Simulation summary

Sc₂Y [R3̄m]
functional: DFT-r2SCAN
average QTAIM atomic volume of Y: 27.4 Å³
average QTAIM atomic volume of Sc: 25.1 Å³

C₁₁H₂₁NO₇ [P2₁]
functional: r2SCAN+rVV10
NN H–O separation: 0.98 Å
NN H–N separation: 1.02 Å
NN C–H separation: 1.09 Å
NN C–O separation: 1.22 Å